Simulation summary

w-aluminum nitride, Li_Al center, charge -1, spin 1/2, about C3v symmetry, nucleus: N with 3 Al at 1.89 Å and 1 Li at 2.37 Å, with the most spin by PBEsol on HSE06 geometries => a_iso(¹⁴N) 14.4 MHz, ¹⁴N anisotropic hyperfine constant b (A∥ = a + 2b) 25.2 MHz, CQ(¹⁴N) 3.76 MHz, spin density integrated over the atom's Voronoi cell 0.542 electrons
wurtzite gallium nitride in P6₃mc, no. 186, Ge_Ga-Li_Ga, charge +1, spin 1, about C1 symmetry, nucleus: N with 3 Ga at 1.95 to 1.96 Å and 1 Li at 2.22 Å, 3.54 Å from the atom with the most spin by PBEsol on HSE06 geometries => a_iso(¹⁴N) 6.44 MHz, ¹⁴N anisotropic hyperfine constant b (A∥ = a + 2b) 10.2 MHz, CQ(¹⁴N) 1.47 MHz, spin density integrated over the atom's Voronoi cell 0.466 electrons
boron nitride in F4̄3m, no. 216, C_B-O_N, charge -1, spin 1/2, about Cs symmetry, nucleus: N with 4 B at 1.52 to 1.57 Å, 3.53 Å from the atom with the most spin, mean of 2 alike by r²SCAN on HSE06 geometries (remark: in a test radical the isotropic part was over 25% off the all-electron value) => a_iso(¹⁴N) 6.64 MHz, ¹⁴N anisotropic hyperfine constant b (A∥ = a + 2b) 0.47 MHz
disilicon dinitride oxide in Cmc2₁, no. 36, N_O-N_O, charge -1, spin 1/2, about Cs symmetry, nucleus: N with 3 Si at 1.72 to 1.73 Å, 2.76 Å from the atom with the most spin, mean of 2 alike by PBEsol on HSE06 geometries (remark: this charge is never the stable one) => a_iso(¹⁴N) 1.08 MHz, ¹⁴N anisotropic hyperfine constant b (A∥ = a + 2b) 2.24 MHz, CQ(¹⁴N) -1.82 MHz, spin density integrated over the atom's Voronoi cell 0.040 electrons